Simulation summary

Compound; System; Functional; Remark; Result
the reaction MoN(PF3)2* → MoN(PF3)* + PF3* on Mo/N-terminated β-Mo2N(001); -; rev-vdW-DF2; "this method puts whole depositions too far uphill; a ligand is bound by another atom than usual"; reaction energy at infinite separation of the adsorbed species -0.07 eV
bare Al(111); "reaction C5H5* → C5H4* + H* (ligand's decomposition on a metal; following CpH → C5H5* + H), 1.10 nm² cell"; r²SCAN+rVV10; not checked against measurements; "energy of reaction 0.83 eV; reaction energy into the product at the optimal site identified 0.73 eV"